DFT results

| compound | case | theory | remark | result |
|---|---|---|---|---|
| the reaction Ta(CH3)* → Ta(CH2)* + H* on Si-terminated TaSi2(10-12) | - | harmonic transition-state theory on r2SCAN+rVV10//rev-vdW-DF2 | the same calculation in rev-vdW-DF2 missed its lab check on barriers; the barrier may be too low, as DFT didn't follow the whole path | log10(k1/s⁻¹), forward step, T = 200 °C 0.2; log10(k1/s⁻¹), forward step, T = 300 °C 2.2; log10(k1/s⁻¹), forward step, T = 400 °C 3.6; 300 °C reverse rate constant per site at unit coverages, log10(k/s⁻¹) 5.5 |
| the reaction Hdmap* → dmap* + H* on Al-terminated θ-CuAl2(001) | Hdmap: 1-dimethylamino-2-propanol, dmap: 1-dimethylamino-2-propoxide | harmonic transition-state theory on RPBE//rev-vdW-DF2 | - | log10(k1/s⁻¹), forward step, T = 200 °C 11.3; log10(k1/s⁻¹), forward step, T = 300 °C 11.6; log10(k1/s⁻¹), forward step, T = 400 °C 11.8; 300 °C reverse rate constant per site at unit coverages, log10(k/s⁻¹) 1.0; log10 of the fraction of gas-phase collisions with the surface that lead to reaction at 300 °C -6.9 |
| PF2O* → PF2* + O* on Ru(0001) | - | harmonic transition-state theory on r2SCAN+rVV10//rev-vdW-DF2 | the same calculation in rev-vdW-DF2 missed its lab check on barriers | log10(k1/s⁻¹), forward step, T = 200 °C -0.2; log10(k1/s⁻¹), forward step, T = 300 °C 2.1; log10(k1/s⁻¹), forward step, T = 400 °C 3.7; 300 °C reverse rate constant per site at unit coverages, log10(k/s⁻¹) -0.6 |
| the reaction Al(CH3)2BrCl* → Al(CH3)2Br* + Cl* on Al-terminated γ-TiAl(110) | - | harmonic transition-state theory on optB88-vdW//rev-vdW-DF2 | the same calculation in rev-vdW-DF2 missed its lab check on barriers; no saddle, as the path falls straight to the products | log10(k1/s⁻¹), forward step, T = 200 °C 5.2; log10(k1/s⁻¹), forward step, T = 300 °C 6.4; log10(k1/s⁻¹), forward step, T = 400 °C 7.2; 300 °C reverse rate constant per site at unit coverages, log10(k/s⁻¹) 7.6 |